First-principles data

When CrSn4C5 (P3m1) is calculated with r2SCAN+rVV10, the density of states within about 0.2 eV of the Fermi level is 0.124 states/eV per atom, the spin polarisation near the Fermi level is 89.36 % and the largest spin moment on one atom is 2.344 μB.
When Ti2Ge (No. 140) is calculated with MS-B86bl, the formation energy is -0.63 eV/atom.
When hexachlorobenzene (perchlorobenzene) is calculated with HSE06+BSE, the binding energy of the lowest direct exciton is 1.323 eV and the refractive index at 589 nm with excitons is 1.959.
We ran LAK on NiPtTi2Si2 (No. 160) and found that its volume is 15.9 Å³/atom.